First-principles data

With r2SCAN, we obtain for a Ga atom (bonded to 5 O; 2.34 Å from the defect) at interstitial H (charge +1; as a hydroxyl; nearest metals Ga at 2.3 Å, Ga at 2.5 Å, Ga at 2.7 Å, In at 2.9 Å and In at 3.1 Å) in amorphous In-Ga oxide (In:Ga = 1:5) (remark: not checked against measurements; a learned potential made the glass; without the cell's charged background, about 0.2 eV higher per unit of positive charge; with the core hole its sign may differ) an initial-state chemical shift of the Ga 1s binding energy from its mean in the defect-free film of -0.23 eV and a Ga 1s binding energy shift without final-state effects, relative to the same atom in the absence of the defect of 0.21 eV.
With CCSD(T)//ωB97X-D3(BJ), we obtain for the gas-phase ion-pair formation e⁻ + Sc(vinyl)3 → Sc(vinyl)2⁺ + C2H3⁻ + e⁻ (remark: not checked against measurements) a thermochemical threshold Eth(0 K) of 8.65 eV.
With HSE06, we obtain for an Al atom (bonded to 5 O at 1.80 to 1.90 Å; 3.4 Å from the defect's centre; 4.0 Å into the amorphous Al2O3 from the interface) at an O vacancy (charge 0; 1.9 Å into the amorphous Al2O3 from the interface) in a stack of amorphous Al2O3 on the (-201) surface of β-Ga2O3 (remark: one small model of the interface; the glass has partly ordered) an aluminum partial atomic charge (IAO scheme, ground state) of 1.31 e.
With RPBE//rev-vdW-DF2, we obtain for the decomposition of HCl* to Cl* and H* on the (100) surface of RuAl, Al-terminated and precovered with 5.6 Cl per nm² (supercell area of 1.07 nm²) (remark: the search may have missed a lower arrangement of the layer; any barrier to entering the layer is left out) an apparent activation energy relative to the gas-phase reactant of 0.16 eV.